Simulation summary

Compound; Symmetry; System; Functional; Remark; Result
C3H3BrN2O3; #11; -; r²SCAN+D3(BJ); -; heat of formation -0.1 eV per atom
MgPb3S4; #12; -; PET-OMat-S (machine-learned potential); -; average volume per atom 25 Å³/atom
Ta3Fe; Pm-3n; -; PET-OMat-S (machine-learned potential); -; "VRH shear modulus G 69.01 GPa; Young's modulus E in the Hill approximation 185.5 GPa; elastic constant C11 345.7 GPa; elastic constant C12 124.4 GPa; elastic constant C44 49.81 GPa; Poisson's ratio νH in the Hill approximation 0.344"
C5FeO5; C2/c; -; r²SCAN+rVV10; -; conduction-band effective mass 3.72 m_0
In2Ga2Sb3As; Pm; -; HSE06; -; theoretical band gap 0.0 eV
Al5Ga3N6Sb2; Cm; -; r2SCAN; -; average volume per atom 14 Å³/atom
Mn2FeGaN; P4/mmm; -; PBEsol; doubtful: it relaxed to a cell whose proportions differ from the given one's by over 8%; magnetization M 0.5 μB/atom
Sc3Zr3MnSb2; #189; pressurized to 1 GPa; PET-OMat-S (machine-learned potential); -; average volume per atom 22 Å³/atom